First-principles data

crystal, space group, system, theory, remark, E_vac − E_CBM [eV], experiment
ordered Sn0.5Si0.5O2, "C2221, no. 20", "(110) facet, slab thickness = 10.2 Å", r²SCAN, -, 5.53, -
SnGeSe2, Pmc21, "sheet, 2 layers", rev-vdW-DF2, doubtful, 4.16, -
PbHgSe2, "R3m, no. 160", "two-dimensional (2D) nanosheet, layer count 2", HSE06@PBE, doubtful, 5.58, -
ordered Hf0.5Zr0.5S2, "C2/m, no. 12", "two-dimensional (2D) nanosheet, layer count 2", HSE06@PBE, -, 4.85, -
Al3As2Bi, I-4m2, "(100) surface, 10.4 Å film", RPBE, -, 4.16, -
zinc tin arsenide (ZnSnAs2), "P3m1, no. 156", "(11-20) facet, slab thickness = 8.4 Å", LDA, -, 4.40, -
galena (lead(II) sulfide), "Fm-3m, no. 225", "(001) facet, slab thickness = 6.0 Å", HSEsol, -, 2.74, PbS (Fm-3m): electron affinity 4.6 eV (300 K)
ilmenite-type MgGeO3, R-3, "(11-20) surface, 5.0 Å film", PBEsol, -, 4.21, -
Zn2PI, "R3m, no. 160", "(11-20) facet, slab thickness = 4.0 Å", PBEsol, -, 3.28, -
InGaPAs, "R3m, no. 160", "(11-20) facet, slab thickness = 6.2 Å", PBE, -, 4.57, -
InBP2, "R3m, no. 160", "(11-20) facet, slab thickness = 5.5 Å", revPBE+D3(BJ), -, 4.00, -
chalcopyrite-type NaPN2, -, "(110) facet, slab thickness = 8.8 Å", r²SCAN, -, 2.09, -